Crystal; Case; Method; Remark; Initial-state chemical shift of the O 1s binding energy from its mean in the defect-free film [eV]; Initial-state O 1s core-level binding energy shift relative to the same atom in the defect-free structure [eV]
InGaZnO4 (amorphous, quench rate = 270 K/ps); "O atom (bonded to 3 In and 1 Zn; 2.61 Å from the defect) at an O vacancy holding one H (charge +1; as H on metal; the missing O was bonded to 2 In and 1 Ga; nearest metals Ga at 1.9 Å, In at 2.3 Å, In at 2.6 Å, Zn at 2.8 Å and In at 3.1 Å)"; r²SCAN; "not checked against measurements; a learned potential made the glass; without the cell's charged background, about 0.2 eV higher per unit of positive charge; with the core hole its sign may differ"; 0.54; 0.35